[HSE06] Sr(OH)2 in No. 62: calculated minimum direct band gap = 6.00 eV
[B3LYP] zircon TbVO4 (remark: 4f levels left out): calculated minimum direct band gap = 4.79 eV
[HSE06] KAg2SbS3 in No. 2, r2SCAN-optimized structure: calculated minimum direct band gap = 2.61 eV
[HSE06] CsYHgSe3 in No. 63: calculated minimum direct band gap = 2.33 eV; vs lab value: band gap = 2.54 eV (orthorhombic, single crystal, (001) face, measured on (001) crystal face)
[HSE06+D3] tetragonal SrC2 in I4/mmm: calculated minimum direct band gap = 3.73 eV
[B3LYP] orthorhombic YTiO3: calculated minimum direct band gap = 2.44 eV; vs lab value: band gap = 1.0 eV (perovskite, Mott insulator)
[r²SCAN0] CsBiGeS4 in No. 14, after r2SCAN+rVV10 structural relaxation: calculated minimum direct band gap = 3.63 eV
[G0W0 from r²SCAN] B3 BeTe, r2SCAN-optimized structure: calculated minimum direct band gap = 5.07 eV; vs lab value: smallest direct gap = 4.2 eV